Calculated properties

Within r2SCAN+rVV10, Cl$_5$LiNpRb (C2/c, #15) is found to have an energy above hull (E$_{hull}$) of 82 meV per atom, an E$_{coh}$ of 4.05 eV atom⁻¹, a density ρ of 3.45 g/cm³ and a formation energy per atom including spin-orbit coupling of -2.283 eV atom⁻¹.
As$_3$Ca$_2$CoNi$_2$ (Immm, #71) was studied in r²SCAN, where its enthalpy of formation equals -0.7 eV atom⁻¹.
As$_3$CaPd$_4$Sr$_2$ (P$\bar{4}$m2, #115) was studied in r²SCAN, where its occupation n_4d per Pd atom equals 9.4, its normalized first moment of the occupied Pd 4d projected density of states about E$_F$ equals -3.13 eV, its occupation n_4s per As atom equals 1.7, its normalized first moment of the occupied As 4s projected density of states about E$_F$ equals -11.28 eV, its occupation n_4p per As atom equals 4.1 and its normalized first moment of the occupied As 4p projected density of states about E$_F$ equals -3.25 eV.
As$_2$Mn$_2$Yb (P$\bar{3}$m1, #164) was studied in r²SCAN, where its magnitude of the Mn spin magnetic moment with spin-orbit coupling equals 3.97 μB.
Within r2SCAN + spin-orbit coupling, KRaY(BO3)2 (R3m, No. 160) is found to have a magnitude of the valence-band spin splitting of 0.00 meV, a spin-splitting energy ΔE (CB) of 1 meV and a conduction-band spin-splitting coefficient α of 0.06 eV Å.
Within r²SCAN, Ac2Pa2O7 (Fd-3m) is found to have a principal EFG component V$_{zz}$ at the Ac site of -27.2 ×10²¹ V/m² and an asymmetry parameter η of the Ac EFG tensor of 0.00.
Within r²SCAN, Ca2Pd6GeB (R-3m) is found to have a minimum Pd–B interatomic distance of 2.07 angstrom, a minimum Pd–Ge interatomic distance of 2.50 angstrom and a minimum Ca–Pd interatomic distance of 3.03 angstrom.
Within r²SCAN, barium metatantalate (BaTa$_2$O$_6$) (Pmma, #51) is found to have a principal EFG component V$_{zz}$ at the Ba site of 5.14 ×10²¹ V/m², an asymmetry parameter η of the Ba EFG tensor of 0.85, a magnitude of the Ba quadrupole coupling constant of 29.3 MHz, a highest ν$_{NQR}$(Ba) of 16.3 MHz, a principal EFG component V$_{zz}$ at the Ta site of 17.5 ×10²¹ V/m² and an asymmetry parameter η of the Ta EFG tensor of 0.38.
Within r2SCAN+rVV10, Au$_2$BiSbSr (P2$_1$/m, #11) is found to have an optical absorption per unit volume of a small spherical particle in water between 400 and 700 nm of 13 μm²/μm³ and an optical absorption per unit volume of a small spherical particle in water between 700 and 1350 nm of 6.3 μm²/μm³.
Within r²SCAN, Cr3MnRh12 (P4/mmm) is found to have a mean net atomic charge of Cr from Bader analysis of 1.04 e, a mean net atomic charge of Mn from Bader analysis of 0.93 e and a mean net atomic charge of Rh from Bader analysis of -0.34 e.
rock salt cerium phosphide was studied in r2SCAN+rVV10, where its elastic stiffness C11 equals 180 GPa, its elastic stiffness C12 equals 8.5 GPa and its elastic stiffness C44 equals 37.8 GPa.
Within r²SCAN, Os$_2$PuSi$_2$ (I4/mmm, #139) is found to have a (ρλ)_max (worst transport axis) of 15.6 ×10⁻¹⁶ Ω m² and a spin polarization of the current of -48 %.
Ga$_2$O$_8$Si$_2$Sr feldspar was studied in r²SCAN, where its principal EFG component V$_{zz}$ at the Sr site equals -6.21 ×10²¹ V/m², its asymmetry parameter η of the Sr EFG tensor equals 0.24, its magnitude of the Sr quadrupole coupling constant equals 45.8 MHz and its highest ν$_{NQR}$(Sr) equals 7.60 MHz.
Within r²SCAN, Ca$_3$NbO$_6$ (P2$_1$/c, #14) is found to have a saturation magnetic polarisation J$_s$ of 0.088 T and a spin polarization at E$_F$ of -100 %.
Ni3(AsO4)2 (P-1) was studied in r2SCAN+U, where its mean net atomic charge of Ni from Bader analysis equals 1.40 e, its mean net atomic charge of As from Bader analysis equals 2.78 e and its mean net atomic charge of O from Bader analysis equals -1.22 e.
Within r²SCAN, FeNi$_5$Zn$_4$ (P4/mmm, #123) is found to have an occupation n_3d per Fe atom of 6.6, a normalized first moment of the occupied Fe 3d projected density of states about E$_F$ of -3.61 eV, an occupation n_3d per Ni atom of 9.0, a normalized first moment of the occupied Ni 3d projected density of states about E$_F$ of -1.97 eV, an occupation n_3d per Zn atom of 10 and a normalized first moment of the occupied Zn 3d projected density of states about E$_F$ of -7.46 eV.